B3LYP-D4/C-PCM run on third intermediate in the aqueous cleavage of the Ge-Ge bond of Ge(OGeH3)3-GeH3 (a cluster model of germanium under its native oxide) by F⁻, 3 further explicit waters, etchant at 1 mol/L, associative path; at this point: with the bond broken and a new group on the center finished: distance between the central Ge and the leaving Ge = 4.353 Å, Ge–F bond distance (new bond) = 1.875 Å, new bond–leaving group bond angle = 136 deg
r2SCAN run on wurtzite ZnO (P63mc, #186), Cr_Zn, minimum-energy configuration at every charge state (remark: not checked against measurements) finished: lowest principal value of the elastic dipole tensor for q = +2, E_F = E_VBM (positive = expansive) = 4.2 eV, P_2 (principal elastic dipole components ordered P_1 ≤ P_2 ≤ P_3, positive = expansive), q = +2, E_F = E_VBM = 6.5 eV, highest principal component of the elastic dipole tensor, P_max (charge state +2, Fermi level at the valence band maximum, positive for expansion of the host) = 6.5 eV
r²SCAN ΔSCF on r²SCAN+rVV10 geometries run on clean C54-TiSi2(001), surface Ti atom (bonded to 8 Si, and to Si of the adsorbate; level with the adsorbate-free surface's top heavy atom; one of 2 alike) beside reacted SiI4 (split into Si (on Si and Ti) and 4 × I (on Ti)), 0.64 nm⁻² coverage (remark: its lab check passed, but had no case like this; the thin slab distorts; the surface is metastable, as it has a lower form; its calibration, in a metal, may not carry over; other products may be lower) finished: Ti 2p3/2 core-level binding energy relative to E_F (calibrated against one experimental peak) = 453.93 eV
DD-r²SCAN run on cassiterite (SnO2), Al_Sn, total magnetic moment 1 μB for q = 0 and 0 μB for q = -1 (remark: such values missed their lab check) finished: vertical luminescence energy for conduction-band electron capture, initial defect charge 0 = 1.18 eV, vertical excitation energy from the defect level to the CBM, initial charge state -1 = 3.64 eV, E_em^vert (h⁺ capture, initial q = -1) = 0.35 eV, vertical optical ionization energy, hole to the valence band, initial charge state 0 = 2.81 eV
LAK with a full core hole on r²SCAN geometries run on amorphous 5:1:3 indium-gallium-zinc oxide, O atom (neighbours Ga at 1.88 Å (which has 4 O), Zn at 2.06 Å (4 O), Zn at 2.12 Å (5 O), In at 2.25 Å (6 O)), no defects, quench #6, broadening = 1 eV, energy calibrated to expt. ZnO peak (remark: such values missed their lab check; a learned potential made the glass) finished: E_onset (O K-edge, σ = 0.25 Mb) = 532.36 eV, centroid energy of the O K-edge absorption spectrum between 528 and 548 eV = 538.25 eV, photon energy of the 1st of 2 absorption maxima at the oxygen K edge = 534.2 eV, O K-edge XAS peak position (peak 2 of 2) = 538.1 eV
rev-vdW-DF2 run on the reaction SiH(CH3)3* → SiH(CH3)2* + CH3* on Mo(110) precovered with 5.3 Br per nm², 1.12 nm² cell (remark: this method missed its lab check on clean surfaces' barriers; the layer rearranges into a higher form than its reference, and a lower one may exist; only an estimate, as no saddle converged; it binds differently on the clean surface) finished: TS energy shift, covered minus clean surface, gas-referenced = -0.05 eV
r²SCAN+rVV10 run on surface site with coordination number 5 on α-AlF3(01-12), ligand transfer F* + SiCl4 → Cl* + SiFCl3, which hands Cl to a top Al atom (originally bonded to 5 F; already with 1 Cl in place of as many F), simulation cell with a 1.92 nm² cross-section parallel to the surface (remark: other bonds change too; the ligand ends on another atom) finished: difference in zero-point vibrational energy between the separated products and the separated reactants = 0.00 eV
ωB97X-D3(BJ) run on reaction of SiF2(OH)2 with H2O to form SiF(OH)3 and HF in the gas phase finished: entropy change from separated reactants to the transition state on the singlet potential energy surface at 298 K and 1 bar = -175.3 J/(mol K), ΔE_ZPE (singlet TS minus separated reactants) = 7.7 kJ mol⁻¹
ωB97M-V//ωB97X-D3(BJ) run on the gas-phase dissociation MgCl(NiPr2)⁻ → Mg(NiPr2) + Cl⁻ (remark: not checked against measurements) finished: dissociation energy D_0 = 1.86 eV
HSE06 on r²SCAN geometries run on amorphous 3:2:1 indium-gallium-zinc oxide, O atom (bonded to 3 In and 2 Zn; 3.63 Å from the defect) at interstitial H (charge +1; as a hydroxyl; nearest metals Ga at 2.3 Å, Zn at 2.5 Å, Ga at 2.7 Å, In at 2.7 Å and Ga at 3.0 Å) (remark: such values missed their lab check; a learned potential made the glass) finished: NQCC C_Q for ¹⁷O = 1.26 MHz
LAK on r²SCAN geometries run on In-Ga-O in the amorphous phase (In:Ga at. ratio 1:5), O atom (bonded to 3 Ga; 3.05 Å from the defect) at interstitial H (charge -1; as a hydroxyl; nearest metals Ga at 2.3 Å, Ga at 2.5 Å, Ga at 2.6 Å, Ga at 2.7 Å and Ga at 2.7 Å) (remark: such values missed their lab check; a learned potential made the glass; metals trap two of the electrons, and in HSE06 such forms are almost never as stable as charge +1; includes a lasting rearrangement of the glass) finished: NQCC C_Q for ¹⁷O = 5.89 MHz
r²SCAN+rVV10 on rescaled rev-vdW-DF2 geometries run on subsurface interstitial O beneath the ferromagnetic Co(0001) surface, least strongly bound atom of the O adlayer (4.2 nm⁻², 2 per cell), lowest-energy site at a depth of 2.15 to 4.3 Å, other adatoms remaining on the surface (remark: the same calculation in rev-vdW-DF2 missed its lab check on pure metals) finished: energy with respect to surface-adsorbed O = 2.43 eV
LAK on r²SCAN geometries run on MgZnO2, Pmc2₁ phase, with 12.5% of Zn replaced by Ge (2.6 × 10^21 cm^-3), chemically ordered alloy, neutral supercell dopants, host r2SCAN lattice constants, m site symmetry, SOC neglected (remark: not checked against measurements; the host is distorted throughout the cell; another form is close in energy, and other methods may prefer it) finished: calculated band center of the lowest impurity band in the band gap, measured from the valence band maximum = 0.22 eV, calculated bottom of the lowest-lying impurity band within the bandgap, relative to the VBM = 0.08 eV, calculated top of the lowest impurity band in the gap above the valence band edge = 0.30 eV, filling fraction of the lowest-lying in-gap impurity band = 100 %, share on Ge of the lowest impurity band in the gap = 7 %, percentage of the lowest in-gap impurity band on the neighbors of Ge = 22 %
r²SCAN+rVV10 run on (10-14) CoCl2, ligand transfer Cl* + Al(CH3)3 → CH3* + AlCl(CH3)2, which hands CH3 to a top Co atom (originally bonded to 5 Cl), simulation cell with a 1.49 nm² cross-section parallel to the surface finished: transition-state Bader charge of the reacting Cl atom = -0.78 e, transition-state Bader charge of the reacting Al atom = 2.35 e, transition-state Bader charge of the reacting C atom = -0.33 e
B3LYP-D4/C-PCM run on the intermediate in the aqueous cleavage of the Si-Si bond of SiH3-SiH3 (a cluster model of silicon) by HF2⁻, no further explicit waters, etchant at 1 mol/L, associative path; at this point: adduct finished: distance between the central Si and the leaving Si = 2.346 Å, Si–F bond distance (new bond) = 1.763 Å, new bond–leaving group bond angle = 96 deg
rev-vdW-DF2 run on HCHO adsorbed on Ir(111) precovered with 2.9 PF3 per nm², 1.03 nm² cell (remark: this method missed its lab check on clean surfaces; an adsorbed state may be short-lived) finished: adsorption energy relative to that on the clean surface (positive = destabilized) = 0.00 eV